First-principles data

[r2SCAN+SOC] Pt5Au4 (space group I4/mmm), (100) surface, 8.5 Å film: density of states within about 0.2 eV of the Fermi level = 0.973 states/eV per atom